[DFT-r2SCAN] Ti4Rh3(107) (space group I4/mmm): workfunction = 4.33 eV
[DFT (LDA)] Ni2NbSn(331) (space group Fm-3m), non-spin-polarized: workfunction = 4.80 eV
[DFT-r2SCAN] Sc5Rh2Al4(170) (space group Pbam): workfunction = 3.92 eV
[DFT-PBEsol] Hf3Ta2Ge3(0001) (space group P63/mcm): workfunction = 3.79 eV
[r2SCAN+rVV10] Zr3Cd(111) (space group Pm-3m): workfunction = 4.15 eV
[DFT-r2SCAN] HfMnSb2 (space group P-3m1), (01-11) surface: workfunction = 4.63 eV
[DFT-r2SCAN] MgTi4Co5(001) (space group P4/mmm): workfunction = 3.26 eV
[DFT-r2SCAN] Co2AlSi2(11-20) (space group P-3m1), non-spin-polarized: workfunction = 4.95 eV
[DFT-PBEsol] Zr5RuSb2(110) (space group I4/mcm): workfunction = 3.96 eV
[DFT-r2SCAN] K4Au8Ga(001) (space group C2/m): workfunction = 3.46 eV
[DFT-r2SCAN] TaIr2Zn(112) (space group I4/mmm): workfunction = 4.74 eV
[DFT-r2SCAN] Ti3GaC (space group Cmcm), (130) surface: workfunction = 4.09 eV
[DFT-r2SCAN] Nd5Ta2O12(11-1) (space group C2/m): workfunction = 2.48 eV
[DFT-r2SCAN] Zr2Fe3Si(10-10) (space group P63/mmc): workfunction = 3.87 eV
[DFT-r2SCAN] DyTaN2(014) (space group Pnma): workfunction = 3.50 eV
[DFT-r2SCAN] Fe7Ni5(061) (space group Cmmm): workfunction = 4.83 eV